Lu3As2Se (I4/mmm, #139) by r²SCAN+rVV10 -> shear modulus 64 GPa, Young's modulus 156 GPa